Computed values

## Al2Cr2V2O9 (space group No. 165), (01-13) facet
r²SCAN results
γ_surf: 1.71 J/m^2

## Ba2SrO3 (space group No. 71), (001) facet
r²SCAN results
γ_surf: 0.46 J/m^2

## Nb3Rh2B4 (space group No. 71), (010) facet
r²SCAN results
γ_surf: 2.34 J/m^2

## Ta3NbRe4 (space group No. 139), (101) facet
r²SCAN results
γ_surf: 3.67 J/m^2

## zirconium monoboride (ZrB) (space group No. 166), (0001) facet
r2SCAN+rVV10 results
γ_surf: 1.97 J/m^2

## K2PbSnIBrCl4 (space group No. 2), (014) facet
r2SCAN+rVV10 results
γ_surf: 0.24 J/m^2

## Sn2GeO6 (space group No. 14), (20-3) facet
r²SCAN results
γ_surf: 1.47 J/m^2

## CaBi2O4 (space group No. 15), (10-1) facet
r²SCAN results
γ_surf: 0.28 J/m^2